{"formula": "NaAg₃O₂", "sg": "Ibam", "xc": "r2SCAN", "highest phonon frequency [cm-1]": 544, "highest longitudinal phonon frequency at gamma [cm-1]": 544, "mean phonon frequency [cm-1]": 223, "Debye temperature of the mean phonon frequency [K]": 427, "widest phonon gap [cm-1]": 62, "zero point energy [meV/atom]": 41.4}
{"formula": "AgCuInGaTe₄", "sg": "I4̄", "xc": "r²SCAN+rVV10 and r²SCAN", "electron Frohlich coupling": 0.098, "electron polaron binding [meV]": 2.1, "electron polaron mass [m_e]": 0.066, "hole Frohlich coupling": 0.201, "hole polaron binding [meV]": 4.4, "mean longitudinal polar phonon [meV]": 22}
{"formula": "ilmenite-type ZnSnO₃", "sg": "R3̄", "case": "Zn 2p XPS peak, reference: zinc, in space group 194", "xc": "r2SCAN", "binding energy from the valence band top [eV]": 1019.43, "binding energy shift [eV]": -2.37, "initial state part of the shift [eV]": -4.61, "screening part of the shift [eV]": 2.24}
{"formula": "rhombohedral BiFeO₃", "case": "T = 300 K", "xc": "r²SCAN+U", "frequency below which heat is carried (50%) [cm-1]": 43, "frequency below which heat is carried (90%) [cm-1]": 175}